[r²SCAN] Hf2ZnGe4 (space group Cmcm): mean imaginary part of the interband dielectric function from 800 to 2500 nm = 39
[r2SCAN+rVV10] Ho2(CO3)(OH)4 (space group P21/c): avg. Bader charge (Ho) = 2.27 e, avg. Bader charge (H) = 0.60 e, avg. Bader charge (C) = 2.37 e, avg. Bader charge (O) = -1.33 e
[r2SCAN+rVV10] KMgAsTe3 (space group P21/m): avg. Bader charge (K) = 0.81 e, avg. Bader charge (Mg) = 1.59 e, avg. Bader charge (As) = 0.26 e, avg. Bader charge (Te) = -0.89 e
[r²SCAN] CaLaAg3 (space group Cmcm): Drude plasma energy ħΩ_p = 3.62 eV, rms band velocity at the Fermi level = 4.38 ×10⁵ m/s, resistivity–mean free path product (ρλ) = 18.3 ×10⁻¹⁶ Ω m², ω_p,min = 3.32 eV, maximum Drude plasma frequency = 4.13 eV, product of resistivity and electron mean free path along the most favourable axis = 14.3 ×10⁻¹⁶ Ω m²